Calculated properties

| crystal | space group | case | functional | result |
|---|---|---|---|---|
| Ce4TeSe3Cl4 | I4mm | - | DFT-PBEsol | volume per atom 24.1 Å^3/atom |
| Y₃PBi₂ (101̄0) surface | P3̄m1, trigonal | 3.6 Å film | DFT-PBEsol | surface energy per unit area 1.22 J m⁻² |
| TaMo₈ | I4/mmm, tetragonal | - | DFT-r2SCAN | DOS near EF (about ±0.4 eV) 0.506 states/eV per atom |
| Li₄SeO₅ (001) surface | C2/c, monoclinic | 7.8 Å film | DFT-PBEsol | EA 2.70 eV |